Computed values

When NbN (space group Fm-3m) (in tension along [111], other stresses relaxed) is calculated with RPBE (remark: in r2SCAN the structure is unstable, or nearly so, even before it's strained), the σ_true (tension, ε = 30%) is 64.8 GPa, the σ_true (tension, ε = 32.5%) is 70.2 GPa, the σ_true (tension, ε = 35%) is 75.2 GPa, the σ_true (tension, ε = 37.5%) is 79.6 GPa, the σ_true (tension, ε = 40%) is 83.3 GPa and the σ_true (tension, ε = 42.5%) is 86.2 GPa.
We ran PBEsol on C (space group Fd-3m) (under a constant hydrostatic pressure of 8 GPa, in tension along [111], other stresses relaxed, stress and strain counted from the hydrostatic state) and found that its σ_true (tension, ε = 1%) is 12.3 GPa, its σ_true (tension, ε = 2.5%) is 29.3 GPa, its σ_true (tension, ε = 5%) is 53.9 GPa, its σ_true (tension, ε = 7.5%) is 73.6 GPa, its σ_true (tension, ε = 10%) is 87.9 GPa and its σ_true (tension, ε = 12.5%) is 96.3 GPa.
When W (space group Im-3m) (in uniaxial strain normal to (111), lateral lattice held) is calculated with r2SCAN, the σ_true (tension, ε = 18%) is 46.6 GPa, the σ_true (tension, ε = 21%) is 49.3 GPa, the σ_true (tension, ε = 24%) is 51.3 GPa, the σ_true (tension, ε = 27%) is 52.8 GPa, the σ_true (tension, ε = 30%) is 53.7 GPa and the σ_true (tension, ε = 33%) is 53.9 GPa.
When CoSi2 (space group Fm-3m) (fluorite-type structure, under a constant hydrostatic pressure of 8 GPa, in tension along [100], other stresses relaxed, stress and strain counted from the hydrostatic state) is calculated with PBEsol (remark: past the first instability in r2SCAN), the σ_true (tension, ε = 45%) is 46.4 GPa, the σ_true (tension, ε = 47.5%) is 47.4 GPa, the σ_true (tension, ε = 50%) is 48.1 GPa, the σ_true (tension, ε = 52.5%) is 48.5 GPa, the σ_true (tension, ε = 55%) is 49.1 GPa and the σ_true (tension, ε = 57.5%) is 49.3 GPa.
When LiNbO3 (space group R3c) (LiNbO3-type structure, in tension along [10-1-1], other stresses relaxed) is calculated with PBEsol, the σ_true (tension, ε = 12.5%) is 6.75 GPa.
When Fe (space group Im-3m) (in tension along [111], other stresses relaxed) is calculated with r2SCAN (remark: functionals differ widely for this metal; past the first instability in PBEsol), the σ_true (tension, ε = 25%) is 24.7 GPa, the σ_true (tension, ε = 27.5%) is 24.9 GPa, the σ_true (tension, ε = 30%) is 24.9 GPa, the σ_true (tension, ε = 32.5%) is 24.7 GPa and the σ_true (tension, ε = 35%) is 24.3 GPa.
We ran r2SCAN on NiSi (space group Pnma) (MnP-type structure, axes b < a < c, in tension along [001], other stresses relaxed) (remark: not well converged with the k-mesh, so an early peak may not be real) and found that its σ_true (tension, ε = 14%) is 14.9 GPa, its σ_true (tension, ε = 15%) is 14.9 GPa, its σ_true (tension, ε = 15.3%) is 14.6 GPa, its σ_true (tension, ε = 15.6%) is 14.6 GPa, its σ_true (tension, ε = 16.2%) is 13.4 GPa and its σ_true (tension, ε = 17.5%) is 0.27 GPa.
We ran r2SCAN on InP (space group F-43m) (under a constant hydrostatic pressure of 4 GPa, in tension along [100], other stresses relaxed, stress and strain counted from the hydrostatic state) (remark: past the first instability in r2SCAN) and found that its σ_true (tension, ε = 27.5%) is 21.6 GPa, its σ_true (tension, ε = 30%) is 22.5 GPa, its σ_true (tension, ε = 32.5%) is 23.0 GPa, its σ_true (tension, ε = 35%) is 22.7 GPa and its σ_true (tension, ε = 37.5%) is 21.2 GPa.